Task: estimate the r2SCAN result for the (10-14) surface of Cu3Cr8SnS16 (space group R3m) (ending in half a plane of Cr4S8 over CuSn, Cr4S8 and 2 Cu).
Answer: work function 5.53 eV

Q: What does r2SCAN give for the (001) surface of ScMnRh2 (space group P4/mmm) (ending in half a plane of Rh over ScMn)?
A: The work function is 3.83 eV.

Task: estimate the r2SCAN result for the hcp ruthenium metal(0001) surface (space group P6<sub>3</sub>/mmc) (top layer Ru, then Ru).
Answer: work function 5.01 eV
When it is measured, the work function is 5.4 eV (hcp, single crystal, (0001) face).

Task: estimate the r2SCAN+rVV10 result for the Bi<sub>2</sub>SbTe<sub>3</sub>Y<sub>6</sub>(11-2) surface (space group C2/m) (top layer Bi2SbTe3Y6, then Bi2SbTe3Y6).
Answer: work function 3.22 eV

Task: estimate the r2SCAN+rVV10 result for the SbTbZr(103) surface (space group I4/mmm) (top layer Zr, then Sb).
Answer: work function 3.72 eV

Task: estimate the r2SCAN result for the Ba<sub>3</sub>Lu<sub>2</sub>O<sub>7</sub>(105) surface (space group I4/mmm) (top layer 4 O (out of 5 O), then Ba).
Answer: work function 5.27 eV

Task: estimate the r2SCAN result for the (111) surface of SmCu4Ag (space group F-43m) (ending in 3 Cu over Sm).
Answer: work function 4.69 eV

Task: estimate the r2SCAN result for the ScSn<sub>2</sub>(001) surface (space group I4<sub>1</sub>/amd) (top layer 2 Sn, then Sc).
Answer: work function 4.54 eV

Q: What does r2SCAN give for the (100) surface of FeSbTe (space group P21/c) (ending in Te over Fe)?
A: The work function is 4.68 eV.

Task: estimate the r2SCAN result for the (111) surface of Ba2TiIrO6 (space group Fm-3m) (ending in half a plane of Ir over BaO3).
Answer: work function 3.78 eV

Q: What does r2SCAN give for the B<sub>4</sub>Mn<sub>2</sub>Mo(011) surface (space group Immm) (top layer Mn, then B)?
A: The work function is 4.08 eV.

Q: What does r2SCAN give for the CaMg<sub>6</sub>Sc(10-10) surface (space group P-6m2) (top layer CaMg, then 2 Mg)?
A: The work function is 2.81 eV.

Task: estimate the r2SCAN result for the CaO<sub>10</sub>V<sub>4</sub>(100) surface (space group Aem2) (top layer a half layer of O, then VO).
Answer: work function 6.83 eV

Task: estimate the r2SCAN result for the (001) surface of Mn2Ni4GaAl (space group P4/mmm) (ending in 2 Ni over MnAl).
Answer: work function 4.43 eV

Q: What does r2SCAN give for the (10-11) surface of Mg2Rh3Sb2 (space group R3m) (ending in half a plane of Mg over Rh, Sb, Rh, Mg and Rh)?
A: The work function is 3.96 eV.

Q: What does r2SCAN give for the AlCu<sub>2</sub>S<sub>3</sub>(010) surface (space group Imm2) (top layer CuS, then AlS)?
A: The work function is 5.84 eV.

Q: What does r2SCAN give for the EuRhSi<sub>3</sub>(101) surface (space group I4mm) (top layer Eu, then Si)?
A: The work function is 2.17 eV.

Q: What does r2SCAN give for the Co<sub>3</sub>Fe(001) surface (space group P4/mmm) (top layer Fe, then Co)?
A: The work function is 4.91 eV.

Q: What does r2SCAN give for the (01-12) surface of Y5Zr3N8 (space group R-3m) (ending in Y2Zr2N4 over Y3ZrN4)?
A: The work function is 1.83 eV.

Task: estimate the r2SCAN result for the BaGe<sub>3</sub>(10-10) surface (space group P6<sub>3</sub>/mmc) (top layer Ba, then Ge).
Answer: work function 2.11 eV

Task: estimate the r2SCAN result for the (110) surface of W3Fe3N (space group Fd-3m) (ending in half a plane of Fe over 2 W).
Answer: work function 4.16 eV

Q: What does r2SCAN give for the CGaNbTi(0001) surface (space group P-6m2) (top layer Ga, then Ti)?
A: The work function is 4.27 eV.

Q: What does r2SCAN give for the AgBaZn(10-11) surface (space group P-6m2) (top layer Ag, then Ba)?
A: The work function is 2.70 eV.

Task: estimate the r2SCAN result for the B1 lutetium monoselenide(110) surface (top layer a half layer of LuSe, then LuSe).
Answer: work function 2.62 eV